Computed values

When orthorhombic Cd$_3$BeS$_2$Te$_2$ in Fmm2, No. 42 is calculated with DFT-r2SCAN (remark: without LO-TO splitting), the highest Γ-point phonon frequency is 477 cm-1.
We ran DFT-PBEsol on tetragonal PdZrMg$_2$ in P4/mmm, No. 123 and found that its lowest optical phonon frequency at Γ (imaginary shown as negative) is 104.6 cm-1.